Task: estimate the r2SCAN+rVV10 result for Sr2SnSe4 [Fd-3m].
Answer: theoretical band gap E_g 0.2 eV

Task: estimate the DFT-HSE06 result for La2SnSe4 [I212121, orthorhombic].
Answer: theoretical band gap E_g 2.0 eV

Q: What does HSE06+D3 give for La2Bi3Te3I9 [Cm, monoclinic]?
A: The theoretical band gap E_g is 2.0 eV.

Task: estimate the G0W0 with spin-orbit coupling result for Na2TlSbS4 [P-421c].
Answer: theoretical band gap E_g 3.3 eV